## gaseous SiFBrI, name: bromofluoroiodosilyl radical
ωB97M-V//ωB97X-D3(BJ) results
proportion of Si 3p character in the vertically ionised molecular orbital: 29 %
proportion of Si 3s character in the vertically ionised molecular orbital: 24 %
proportion of I 5p character in the vertically ionised molecular orbital: 22 %
proportion of Br 4p character in the vertically ionised molecular orbital: 15 %
proportion of F 2p character in the vertically ionised molecular orbital: 5 %
portion of the vertically ionised orbital falling outside the shells occupied in the free atoms: 5 %

## gaseous SiMe2(OiPr), name: isopropoxodimethylsilicon
ωB97M-V//ωB97X-D3(BJ) results
proportion of Si 3p character in the vertically ionised molecular orbital: 52 %
proportion of Si 3s character in the vertically ionised molecular orbital: 15 %
proportion of O 2p character in the vertically ionised molecular orbital: 11 %
proportion of C 2p character in the vertically ionised molecular orbital: 8 %
proportion of H 1s character in the vertically ionised molecular orbital: 7 %
portion of the vertically ionised orbital falling outside the shells occupied in the free atoms: 5 %